Computed values

Ba2CdP2 (space group Ibam) was studied in GGA-PBEsol, where its E_f equals -0.85 eV/atom.
A neutral Pd vacancy in Pd3Te8 (space group R-3) (33-atom cell) was studied in GGA-PBEsol, where its near-Fermi-level density of states (DOS, window half-width ≈ 0.4 eV) equals 0.508 states/eV per atom.
The (100) surface of BaCaSi (space group Pnma) (16.9 Å film) was studied in HSE06 hybrid DFT, where its electron affinity (EA) equals 3.58 eV.
Within HSE12s, MnAg3S4(100) (space group I-42m) (d_slab = 5.6 Å) is found to have a maximum site-projected spin moment of 3.499 μB.
molybdenum tetrabromide (MoBr4) (space group C2/m) was studied in r2SCAN+rVV10, where its E_f equals -0.89 eV/atom. Measurements on MoBr4 (phase not stated) find a formation enthalpy of -321 kJ/mol.
The neutral C vacancy in TiVCSi (space group Pmm2) (32-atom simulation cell) was studied in HSE06 hybrid DFT, where its near-Fermi-level density of states (DOS, window half-width ≈ 0.4 eV) equals 0.457 states/eV per atom.
Within revPBE0, BaSrCuSb (space group F-43m) is found to have a computed electronic band gap of 1.25 eV.
Within r2SCAN meta-GGA, Ti2Nb3N5 (space group C2/m) is found to have an E_f of -1.46 eV/atom.
Hf replacing In (10-fold site) in indium monotelluride-I (1 in every 16 substituted) was studied in AM05, where its computed ε(lowest unoccupied) − ε(highest occupied) equals 0.000 eV.
Ba4Si2Te7S (space group Pm) was studied in PET-OMat-S (machine-learned potential), where its cell volume per atom equals 38.7 Å³ per atom.
ZrTi3CrC5 (space group R3m) was studied in HSE06 hybrid DFT, where its near-Fermi-level density of states (DOS, window half-width ≈ 0.4 eV) equals 0.164 states/eV per atom.
Within GGA-PBEsol, Pd substituting for Co (site 1 of 2) in NbWCo6 (space group P-6m2) (1 in 18) is found to have a near-Fermi-level density of states (DOS, window half-width ≈ 0.4 eV) of 0.897 states/eV per atom, a spin polarization around the Fermi energy of -5.95 % and a maximum site-projected spin moment of 0.297 μB.
A neutral interstitial Li atom in PbRuTeO6 (space group P312) (27-atom simulation cell) was studied in HSE06 hybrid DFT, where its computed largest energy gap near the Fermi level equals 1.056 eV, its computed ε(lowest unoccupied) − ε(highest occupied) equals 0.000 eV, its net spin magnetic moment per cell equals 5 μB and its maximum site-projected spin moment equals 1.383 μB.
As substituting for N (site 1 of 4) in Sr2TaN3 (space group C2/c) (1 in 12) was studied in SCAN, where its computed largest energy gap near the Fermi level equals 2.357 eV and its computed ε(lowest unoccupied) − ε(highest occupied) equals 2.357 eV.
iron(III) oxide (Fe2O3) (space group R-3c) was studied in HSE06 hybrid DFT, where its maximum site-projected spin moment equals 0.992 μB. When Fe2O3 (α, R-3c) is measured, the ordered moment is 4.9 μB (for Fe).
S replacing O in cubic barium stannate (space group Pm-3m) (x_S = 8.33%) was studied in HSE06 hybrid DFT, where its average bond length at the dopant site (2 nearest neighbors) equals 2.369 Å and its per-atom volume change ΔV/V0 equals 6.508 %.
The neutral Zr vacancy (site 1 of 2) in ordered Hf0.4Zr0.6N (space group I4/mmm) (50-atom simulation cell) was studied in r2SCAN meta-GGA, where its near-Fermi-level density of states (DOS, window half-width ≈ 0.4 eV) equals 0.260 states/eV per atom.
Within r2SCAN+SOC, Pt5Zn4Ga(101) (space group P4/mmm) (d_slab = 8.4 Å) (remark: doubtful: it includes the strain energy of another functional's geometry) is found to have a specific surface energy of 1.64 J m-2.
ordered Hg0.25Zn0.75Te (space group Cm) was studied in Stillinger-Weber (force field) (remark: without LO-TO splitting), where its highest optical phonon frequency at Γ equals 273 cm-1.
Within vdW-DF2, Ti replacing Cd in stannite-type Cu2CdGeTe4 (1 in every 5 substituted) (remark: doubtful: it includes the strain energy of another functional's geometry) is found to have a substitutional energy of -0.40 eV.
Within GGA-PBEsol, the (110) surface of Mn3Fe3Ni4 (space group P4/mmm) (6.9 Å film) is found to have an average nearest-neighbor distance ⟨dNN⟩ of 2.416 Å, a height difference between the highest and lowest nuclei in the film of 6.035 Å and a smallest interatomic separation of 2.298 Å.
Sb replacing Se (site 3 of 3) in ZrSn2Se6 (space group P-3m1) (1 in every 24 substituted) was studied in rev-vdW-DF2 (remark: doubtful), where its net spin magnetic moment per cell equals 0.332 μB and its maximum site-projected spin moment equals 0.064 μB.
TiMoC(110) (space group I4_1md) (d_slab = 6.0 Å) was studied in HSE06 hybrid DFT (remark: doubtful: it includes the strain energy of another functional's geometry), where its specific surface energy equals 3.01 J m-2.
Fe replacing Ru in Ti6RuCo3Cu2 (space group P4mm) (1 in every 4 substituted) was studied in vdW-DF2 (remark: doubtful: it includes the strain energy of another functional's geometry), where its substitutional energy equals 0.37 eV.
Neutral Mo on the Ta site in TaNbMo4P6 (space group P-6m2) (48-atom cell, μi = μi(pure element)) was studied in SOGGA (remark: doubtful: it includes the strain energy of another functional's geometry), where its E_form equals 0.50 eV.
RbCrVCl6(11-20) (space group P312) (d_slab = 12.4 Å) was studied in r2SCAN meta-GGA, where its maximum site-projected spin moment equals 3.168 μB.
Within GGA-PBEsol, a neutral Ga vacancy (site 1 of 3) in GaAlAsSb (space group Pmm2) (24-atom cell, from the pure elements) is found to have an E_form of 0.86 eV.
A two-dimensional crystal of HfTaS2Se2 (space group Cm) (1 layer thick) was studied in rev-vdW-DF2 (remark: doubtful), where its work function Φ equals 5.48 eV.
ordered In0.75Ga0.25Se (space group P1) was studied in rVV10, where its computed ε(lowest unoccupied) − ε(highest occupied) equals 0.035 eV.
Ru3PtGa4 (space group R-3m) was studied in SevenNet-l3i5 (machine-learned potential), where its cell volume per atom equals 14.2 Å³ per atom.
silver tetracyanoborate (AgBC4N4) (space group P-43m) was studied in r2SCAN meta-GGA, where its median optical transition energy equals 8.193 eV.
Ir4Ni(10-11) (space group R-3m) (d_slab = 7.0 Å) was studied in GGA-PBEsol, where its specific surface energy equals 3.15 J m-2.